Computed values

DFT-HSE06 gives Be on B's site next to Be on B's site in h-BN (P63/mmc) (at the measured lattice, charge 0, spin 1, about C1 symmetry, nucleus: B with 3 N at 1.40 to 1.47 Å, 3.13 Å from the atom with the most spin) a nuclear quadrupole coupling constant of ¹¹B of 3.66 MHz, a ηQ of 0.32, a local spin population from Voronoi analysis of -0.019 electrons, an atomic s spin population ρs (PAW sphere) of -0.005 electrons and an integrated p spin density inside the atomic PAW sphere of -0.023 electrons.